At the r2SCAN meta-GGA level, Cd<sub>4</sub>ZnSTe<sub>4</sub> in No. 160 shows a ΔE<sub>f</sub> of -0.58 eV/atom.